We ran HSE06 on r2SCAN geometries on an O atom (bonded to 1 In, 1 Ga and 1 Zn; 2.69 Å from the defect) at interstitial H (charge -1; as H on metal; nearest metals Ga at 1.6 Å, Zn at 1.8 Å, Zn at 2.5 Å, Ga at 2.6 Å and Zn at 2.7 Å) in a-InGaZnO₄ (cooling rate 3 K/ps) (remark: such values missed their lab check; a learned potential made the glass; usually not the lowest form at this charge) and found that its ¹⁷O quadrupolar coupling constant C_Q is 4.61 MHz.